DFT results

manganese cadmium selenide MnCdSe2 (No. 187), (2+2) SL | PBEsol (remark: not the ground state) | net magnetic moment μ 1.2 μB per atom
hafnium zirconium boride HfZrB (No. 10), (1+1) SL | r²SCAN (remark: doubtful: the result may have an error that comes from the set-up or the analysis) | mean Zr–neighbor distance (6 nearest neighbors) 2.836 Å | mean Hf–neighbor distance (6 nearest neighbors) 2.815 Å